Cu2Ga6AsP3Te4 (Fmm2) was studied in hybrid DFT (HSE06), where its density equals 5.286 g/cm³, its mean distance to the nearest neighbour equals 2.462 Å, its lattice constant a equals 8.095 Å, its lattice constant b equals 8.097 Å, its lattice constant c equals 23.46 Å and its mean distance from As to its 4 nearest neighbours equals 2.472 Å.